Computed values

compound, space group, case, functional, surface energy [J/m^2]
NiGa4N5, P-4m2, (001) surface, r²SCAN, 1.6